We ran PBE0-D3(BJ)/SMD//B3LYP-D4 with 12 explicit outer waters on the aqueous equilibrium [Ce(C4H4O6)(H2O)6]⁺ + H2O ⇌ [Ce(C4H4O6)(OH)(H2O)6] + H⁺ (ligand, in any protonation state: L-tartrate) (remark: the same calculation in ωB97M-V/SMD missed its lab check; the method's mean absolute error on like measurements is 2.2 log units) and found that its pK_a at 25 °C is 5.5.
We ran DFT-HSE06 on F-doped amorphous Ga-Zn-O (one F_O, Ga:Zn = 1:2) (mean over 6 sites with 1 Ga + 2 Zn around the defect's anion, Fermi level at the conduction band minimum, against ½F2 and ½O2) (remark: a learned potential made the glass; not checked against measurements) and found that its defect formation energy E^f[X^q] for q = +1 is -0.43 eV.